Within r²SCAN+rVV10, a slab model of the monoclinic Hf₀.₅Zr₀.₅O₂ (001) surface (P21/c, free-standing, 6 cation layers) (Hf and Zr in alternate planes, 2×1 cell, bare, doped with 2 N for O and 1 O vacancy per 53 Å² cell, dopants in the second cation layer at the face with the lower vacuum level before doping) (remark: this method missed its lab check; the doped film is only metastable with the dopants in the middle) is found to have a segregation energy E_seg relative to the slab center (negative = favorable) of -0.036 eV per N.

Within ωB97M-V/SMD//B3LYP-D4, H₃PO₄-promoted Si–O bond cleavage by water in the hafnium silicate cluster SiF₃-OHf(OH)₃ in aqueous solution (plus 3 explicit H2O, etchant conc. 1 M, proceeding associatively on a path other than the lowest found) (remark: this method missed its lab check; rough, as a constrained structure stands in for a saddle; the metal has fewer neighbors than in many solids, so may react far more easily than its film; the metal may hold too few waters; forms with a further bridge, which can be much lower, were left out) is found to have a ΔG‡(25 °C, largest rise from reactants or any earlier minimum) of 55.8 kJ mol⁻¹.

Within DD-r²SCAN, the Gaᵢ-In_Ga complex in beta-Ga₂O₃ [#12] (global-minimum configuration found for each charge state) (remark: not checked against measurements) is found to have a (+1/+3) transition level above the valence band of 4.41 eV, a pressure coefficient of the (+3/+1) transition level relative to the valence band maximum of 31 meV/GPa and a shift per unit pressure of the (+3/+1) trap depth measured from the conduction band edge, EC − ET of 14 meV/GPa.

Within DFT-LDA, polar Pca2₁ ZrO₂ with cation-site fractions of 3.12% Zn and 3.12% W (σ = 0, one Zr₃₀ZnWO₆₄ SQS supercell, coherent polarization reversal with polar/spacer layer exchange) (remark: not checked against measurements) is found to have an energy difference between the reversed and initial states at fixed dopant positions of -1.1 meV per formula unit and a ferroelectric polarization Ps along c, half of the total reversal 2P_s of 55.6 μC/cm².

Rh thermal ALD on Rh(100) with Rh(acac)(COD) as the precursor and O₃ as the co-reactant (doses: 10 Pa for 2 s then 100 Pa for 10 s, with 5 s purges, acac: acetylacetonate, cod: 1,5-cyclooctadiene) was studied in a mean-field microkinetic model on optB88-vdW//rev-vdW-DF2 (worse than guessing on published processes) (remark: this model missed its lab check; the model has no sink for the precursor's carbon, so any that stays limits growth; saturation is unsure, as dense layers rebuild the surface), where its onset temperature of the ALD window in a scan from 50 to 400 °C equals 150 °C.

Within HSE06-D3(BJ)//r²SCAN+rVV10, the reaction O-H* + O-Si(SiCl3)Cl2* → (O)2Si(SiCl3)Cl* + HCl (later ligand exchange; following O-H* + Si2Cl6 → O-Si(SiCl3)Cl2* + HCl; the grafted Si is bonded to two O and one OH of the surface; SiCl3 = trichlorosilyl) on hydroxylated monoclinic HfO2(001), with 7.6 bridging OH per nm² (1.06 nm² cell) (remark: r2SCAN+rVV10 missed its lab check on barriers; the path ends above the lowest product, and the step's own rise may be far lower; the products lie above the transition state; the saddle covers only part of the step; the saddle may be that of another motion) is found to have a maximum rise in energy from any state to a later one on the full reaction and desorption profile of 2.22 eV.

Within PBE0-D3(BJ)/SMD//B3LYP-D4 with no outer waters, the aqueous conversion of [Hf(C4H3O6)(H2O)5]⁺ (dodecahedral, singlet, ligand bound by 1 alcohol O and 2 carboxyl O, protonated at alcohol O) to [Hf(C4H4O6)(OH)(H2O)4]⁺ (pentagonal bipyramidal, singlet, ligand bound by 1 alcohol O and 1 carboxyl O, protonated at alcohol O and carboxyl O) (balanced by liquid water; ligand, in any protonation state: L-tartrate) (remark: not checked against measurements) is found to have a standard free energy change ΔG° at 25 °C of -1.0 kJ mol⁻¹.

An O vacancy (charge +2; 6.5 Å into the amorphous InGa3Zn2O8 from the interface; nearest its centre are O at 1.5 Å, Ga at 2.0 Å and In at 2.4 Å) in a stack of a-Al₂O₃/a-InGa₃Zn₂O₈ stack was studied in PBEsol on HSE06 geometries (remark: atoms' shifts narrowly missed their lab check; one small model of the interface; includes a wider rearrangement of the stack; atoms move off their sites), where its defect-induced O 1s BE shift in the initial-state approximation (one atom, 1.5 Å from the defect center) equals 0.71 eV, its defect-induced Ga 2p BE shift in the initial-state approximation (one atom, 2.0 Å from the defect center) equals 1.07 eV, its defect-induced In 3d BE shift in the initial-state approximation (one atom, 2.4 Å from the defect center) equals 0.40 eV, its defect-induced Zn 2p BE shift in the initial-state approximation (one atom, 2.6 Å from the defect center) equals 0.89 eV, its defect-induced O 1s BE shift in the initial-state approximation (one atom, 2.7 Å from the defect center) equals 1.21 eV and its defect-induced initial-state O 1s binding-energy shift for one atom 2.9 Å from the defect center (lower-valued of 2 site types at that distance) equals 0.43 eV.